DFT results

GGA-PBEsol predicts that Ga substituting for Fe in FePtPdNi (space group Pmmm) (12.5% Ga) has a unit-cell edge length a of 3.607 Å, a b-axis length of 3.798 Å, a unit-cell parameter c of 3.820 Å, an average distance from the dopant site to its 12 nearest neighbors of 2.671 Å and a change in average atomic volume of 0.295 %.